DFT results

At the r2SCAN level, a random alloy of CaRuxRh1−xO3 (x = 0.5) in Pnma shows a mixing energy of -24.5 meV/atom, an interaction parameter of -0.490 eV per shared site, a net spin moment of 0.30 μB/atom, a density of 5.57 g/cm³ and a volume above Vegard's law of 0.3 %.

At the r2SCAN level, a random alloy of NbVxP1−xO5 (x = 0.5) in Pnma shows a mixing energy of 6.5 meV/atom, an interaction parameter of 0.181 eV per shared site, a density of 3.34 g/cm³ and a volume above Vegard's law of -2.4 %.

At the r2SCAN level, a random alloy of Ta0.5Nb0.5N in P-6m2 shows a mixing energy of -2.9 meV/atom, an interaction parameter of -0.023 eV per shared site, a density of 11.59 g/cm³ and a volume above Vegard's law of 0.0 %.

According to r2SCAN, a random alloy of Mo3Se2Te2 in R-3 has a mixing energy of 10.6 meV/atom, an interaction parameter of 0.074 eV per shared site, a density of 6.83 g/cm³ and a volume above Vegard's law of 0.4 %.

According to r2SCAN, a random alloy of V0.5W0.5B in Cmcm has a mixing energy of -43.3 meV/atom, an interaction parameter of -0.346 eV per shared site, a density of 10.98 g/cm³ and a volume above Vegard's law of 0.5 %.

According to r2SCAN, a random alloy of SixW1−xC (x = 0.967) in F-43m has a mixing energy of 47.7 meV/atom, an interaction parameter of 2.963 eV per shared site, a net spin moment of 0.03 μB/atom, a density of 3.59 g/cm³ and a volume above Vegard's law of 0.5 %.

According to r2SCAN, a random alloy of MnxCo1−xSn2 (x = 0.5) in I4/mcm has a mixing energy of 7.1 meV/atom, an interaction parameter of 0.085 eV per shared site, a density of 8.28 g/cm³ and a volume above Vegard's law of 0.5 %.

At the r2SCAN level, a random alloy of Ba5Nb3TaO15 in P-3m1 shows a mixing energy of -0.3 meV/atom, an interaction parameter of -0.009 eV per shared site, a density of 6.66 g/cm³ and a volume above Vegard's law of 0.0 %.